[r2SCAN+rVV10] RbAgBi2Se4 (space group R-3m): mass per unit volume = 6.90 g cm⁻³, energy relative to the most stable decomposition products = 9 meV/atom, E_coh per atom = 3.11 eV per atom
[r²SCAN] BeB2O4 (space group R-3): mass per unit volume = 3.16 g cm⁻³, energy relative to the most stable decomposition products = -25 meV/atom, E_coh per atom = 6.64 eV per atom
[r²SCAN] ThPtSi (space group I41md): mass per unit volume = 11.80 g cm⁻³, E_coh per atom = 6.69 eV per atom, DOS(EF) = 0.71 per eV per atom
[r²SCAN] SrSnN2 (space group R-3m): mass per unit volume = 6.73 g cm⁻³, energy relative to the most stable decomposition products = 78 meV/atom
[PBE] Ba2RhCuGe2 (space group P21): mass per unit volume = 6.29 g cm⁻³, E_coh per atom = 3.96 eV per atom, DOS(EF) = 0.25 per eV per atom
[r2SCAN+rVV10] CuNiS6 (space group Pnn2): mass per unit volume = 3.87 g cm⁻³, energy relative to the most stable decomposition products = 57 meV/atom, E_coh per atom = 3.63 eV per atom, DOS(EF) = 0.53 per eV per atom
[PBE] Rb3ReO2N2 (space group Pmn21): mass per unit volume = 4.18 g cm⁻³, energy relative to the most stable decomposition products = -115 meV/atom, E_coh per atom = 4.40 eV per atom
[r²SCAN] MoSBr (space group F-43m): mass per unit volume = 5.49 g cm⁻³, energy relative to the most stable decomposition products = -24 meV/atom, E_coh per atom = 4.23 eV per atom